compound, space group, case, method, change in total supercell magnetisation on introducing a vacancy [Bohr magnetons]
orthorhombic Ca2ZnO3, "Cmc2_1, no. 36", neutral V_{Zn} defect, r2SCAN, 0.00
monoclinic CrSO4·3H2O, "Cc, no. 9", neutral V_{O} defect, r2SCAN+U, 0.00
tetragonal MgHgCd2Se4, "I-42m, no. 121", neutral V_{Cd} defect, r2SCAN+rVV10, 0.00
monoclinic MoSi2O6, "C2/c, no. 15", neutral V_{Mo} defect, r2SCAN+U, -6
monoclinic silver orthovanadate, -, neutral v_{O} defect, r2SCAN+rVV10, 0.00
triclinic LiSiF5, "P-1, no. 2", neutral V_{Si} defect, r2SCAN+rVV10, 0.00
MnRu3, P63/mmc, neutral Mn vacancy, r2SCAN, -4.08
orthorhombic BaCoN, "Pnma, no. 62", neutral V_{N} defect, r2SCAN, 0.13
hexagonal ordered In0.25Ga0.75Te, "P6_3mc, no. 186", neutral V_{Te} defect, r2SCAN+rVV10, 0.00
tetragonal Cu3Ag, "P4/nmm, no. 129", neutral V_{Cu} defect, r2SCAN, 0.00
tetragonal Ag2MgSiSe4, "I-42m, no. 121", neutral V_{Se} defect, r2SCAN+rVV10, 0.00
post-perovskite CaRhO3, -, neutral V_{O} defect, r2SCAN, 0.00
Fe13Si2, P-1, neutral Fe vacancy, r2SCAN, -1.33
monoclinic Cs2HgF, "C2/m, no. 12", neutral V_{F} defect, r2SCAN+rVV10, 0.00
Zn2Sn2SbP3, C2, neutral Zn vacancy, r2SCAN+rVV10, 0.00
Sr6YRh(BO3)6, R-3, neutral O vacancy, r2SCAN, 0.00